First-principles data

bond scission of adsorbed AlF₂ that gives AlF* and F* on molybdenum (111) by r2SCAN+rVV10//rev-vdW-DF2 (remark: this method puts whole depositions too far uphill) -> reaction energy for separately adsorbed reactants and products 0.50 eV
bare C54-TiSi2(001), reaction MoCl5 → MoCl4* + Cl* at a full inhibitor layer of trimethoxy(propyl)silane (bound by Si(nPr)(OMe)3 → SiC5H13O2* + CH3O*; 1.3 per nm²), 1.57 nm² cell by optB88-vdW//r2SCAN+rVV10 (remark: not checked against measurements; other bonds change too; the inhibitors move aside, over an unknown barrier; the slab has a lower form) -> energy of the adsorbed products relative to the separated reactants -5.33 eV